clean Ru(0001), reaction [C8H17S]* + Ru(EtCp)2 → EtCp* + [C8H17S]Ru(EtCp) (Ru(EtCp)2 = bis(ethylcyclopentadienyl)ruthenium) at a full inhibitor layer of 1-octanethiol (bound by OctSH → C8H17S* + ½ H2; 5.7 per nm²), less one molecule per cell,, 1.57 nm² cell, gas at 10 Pa / transition-state theory on rev-vdW-DF2//r2SCAN+rVV10 (remark: not checked against measurements; a higher saddle may lie on the way; an inhibitor lifts off the surface, over an unknown barrier; from a constrained structure, not a true saddle; includes a rearrangement of the surface; the reference layer relaxed to a lower form; the top may be a constrained point on the way into the layer; with estimated vibrations) / log10 of the surface reaction rate constant relative to the adsorbed state, k in s⁻¹, T = 250 °C: -17.4
pristine TiN(100), reaction SiMe2(nOct)(NMe2) → SiMe2(nOct)* + NMe2* (SiMe2(nOct)(NMe2) = (dimethylamino)dimethyl(octyl)silane), 1.78 nm² cell / optB88-vdW//r2SCAN+rVV10 (remark: not checked against measurements) / reaction energy with the products still adsorbed and the surface annealed, referenced to the separated reactants: -1.09 eV
2×1-reconstructed Ge(100) with both atoms of each dimer terminated by one H apiece, reaction Ge-H* + Si2H6 → Ge-SiH3* + SiH4, 1.28 nm² cell, gas at 10 Pa / transition-state theory on ωB97M-V//r2SCAN+rVV10 (remark: r2SCAN+rVV10 missed its lab check on sticking probabilities; other bonds change too; with estimated vibrations) / log10(r_net / s⁻¹) per site at 150 °C, competing reactions neglected: -23.0 / log10(r_net / s⁻¹) per site at 250 °C, competing reactions neglected: -18.2 / log10(r_net / s⁻¹) per site at 350 °C, competing reactions neglected: -15.0 / log10(r_net / s⁻¹) per site at 450 °C, competing reactions neglected: -12.6
amorphous HfO2 with 6.7 OH per nm², bis(cyclopentadienyl)dihydridomolybdenum adsorbed, 1.19 nm² cell / r2SCAN+rVV10 (remark: one patch of a glass that a learned potential made) / shortest H–Hf distance between the molecule and the surface (H in the molecule, Hf in the surface): 2.48 Å / adsorbate net charge from Bader analysis: 0.03 e
amorphous SiO₂ with 4.1×10¹⁴ OH/cm², reaction O-H* + Y(MeCp)3 → O-Y(MeCp)2* + MeCpH (Y(MeCp)3 = tris(methylcyclopentadienyl)yttrium), 1.45 nm² cell / ωB97M-V//r2SCAN+rVV10 (remark: not checked against measurements; one patch of a glass that a learned potential made; the slab has a lower form) / reaction energy from the separated reactants to the adsorbed products: -1.76 eV / overall reaction energy, separated reactants to separated products: -0.79 eV / reaction energy from the separated reactants to the separated products, with the surface annealed: -1.37 eV / by-product desorption energy: 0.96 eV
clean W(110), ZrCl4 adsorbed on a full inhibitor layer of aniline (bound by aniline → C6H6N* + ½ H2; 2.7 per nm²), 1.48 nm² cell / transition-state theory on optB88-vdW//r2SCAN+rVV10 (remark: not checked against measurements; with estimated vibrations) / Arrhenius parameter Ea of molecular desorption at 250 °C: 0.70 eV / log10 of the rate constant for non-dissociative desorption in s⁻¹ at 150 °C: 9.4 / log10 of the rate constant for non-dissociative desorption in s⁻¹ at 250 °C: 11.0 / log10 of the rate constant for non-dissociative desorption in s⁻¹ at 350 °C: 12.0
clean Cu(100), reaction Hf(NMe2)4 → C8H23HfN4* + H* (by C-H scission; Hf(NMe2)4 = tetrakis(dimethylamido)hafnium) at a full inhibitor layer of butanethiol (bound by BuSH → C4H9S* + ½ H2; 5.9 per nm²), 1.01 nm² cell, gas at 10 Pa / transition-state theory on r2SCAN+rVV10 (remark: not checked against measurements; a surface atom is drawn up, over an unknown barrier; from a constrained structure, not a true saddle; the final products' energy is unknown; with estimated vibrations) / log10(r_net / s⁻¹) per site at 150 °C, competing reactions neglected: -48.7 / log10(r_net / s⁻¹) per site at 250 °C, competing reactions neglected: -40.5 / log10(r_net / s⁻¹) per site at 350 °C, competing reactions neglected: -34.8
β-Si3N4(0001) with 6.0 OH and 6.0 NH per nm², carrying the product of O-H* + Ru(EtCp)(NC4H4) → O-Ru(EtCp)* + pyrrole, reaction Ru(EtCp)* + H2 → RuH* + EtCpH, 1.50 nm² cell / ωB97M-V//r2SCAN+rVV10 (remark: not checked against measurements; other bonds change too; the slab has a lower form) / reaction energy from the separated reactants to the adsorbed products: -0.59 eV / overall reaction energy, separated reactants to separated products: 2.35 eV / by-product desorption energy: 2.94 eV
clean Mo(110), reaction C4H10O3P* → C4H10O2P* + O* at a full inhibitor layer of butylphosphonic acid (bound by BuPO3H2 → PC4H10O3* + ½ H2; 5.9 per nm²), 1.54 nm² cell / transition-state theory on r2SCAN+rVV10 (remark: this method missed its lab check on layers' densities and losses; a structure isn't fully relaxed; faster ways of decomposing weren't searched; other bonds change too; the product can fall back, so it assumes a further step that takes 1 s; the products may lie far above their lowest places; with estimated vibrations) / log10(r_net / s⁻¹) per site at 350 °C, competing reactions neglected: -1.1 / log10(r_net / s⁻¹) per site at 450 °C, competing reactions neglected: -0.7
disordered RuO2 layer on Ru(0001), with 3.8 OH per nm² (a model of ruthenium's native oxide), reaction [C4H9O3P]H* + Ru(EtCp)2 → [C4H9O3P]Ru(EtCp)* + EtCpH (Ru(EtCp)2 = bis(ethylcyclopentadienyl)ruthenium) at a full inhibitor layer of butylphosphonic acid (bound by BuPO3H2 + OH* → PC4H10O3* + H2O; 3.8 per nm²), less one molecule per cell,, 1.57 nm² cell / optB88-vdW//r2SCAN+rVV10 (remark: not checked against measurements; from a constrained structure, not a true saddle; its electronic state is in doubt; one patch of a glass that a learned potential made; the reference layer relaxed to a lower form) / ETS − E(separated reactants): 1.00 eV / barrier height measured from the adsorbed state: 2.25 eV
OH-terminated hexagonal La₂O₃(0001) at a coverage of 10.0 OH nm⁻², reaction [C4H9S]* + HfCl4 → Cl* + [C4H9S]HfCl3 at a full inhibitor layer of butanethiol (bound by BuSH + OH* → C4H9S* + H2O; 5.8 per nm²), less one molecule per cell,, 1.20 nm² cell, gas at 10 Pa / transition-state theory on r2SCAN+rVV10 (remark: not checked against measurements; from a constrained structure, not a true saddle; other bonds change too; the slab has a lower form; the surface has many forms, and lower ones may exist; the true top may be higher; with estimated vibrations) / log10(r_net / s⁻¹) per site at 150 °C, competing reactions neglected: -6.4 / log10(r_net / s⁻¹) per site at 250 °C, competing reactions neglected: -5.7 / log10(r_net / s⁻¹) per site at 350 °C, competing reactions neglected: -5.2